{"formula": "Ni4LuB", "sg": "P6/mmm, hexagonal", "case": "geometry optimized at the r²SCAN level", "xc": "PBEsol + Boltzmann transport with a constant mean free path", "remark": "not checked against measurements", "transverse orbital magnetoresistance ratio averaged over three axes for field times mean free path of 100 T nm [%]": 3.0, "transverse orbital magnetoresistance ratio averaged over three axes for field times mean free path of 1000 T nm [%]": 60, "orbital Δρ/ρ (B ∥ I, three-axis average, Bℓ = 100 T nm) [%]": 1.7, "orbital Δρ/ρ (B ∥ I, three-axis average, Bℓ = 1000 T nm) [%]": 29}
{"formula": "Al substituting for Ni at the Σ5 (210)[001] symmetric tilt grain boundary in CsCl-type NiAl", "case": "1.36 solute atoms per nm²", "xc": "RPBE", "remark": "not checked against measurements", "segregation energy relative to the equivalent site in bulk NiAl (negative if bound), most stable site [eV]": -1.00}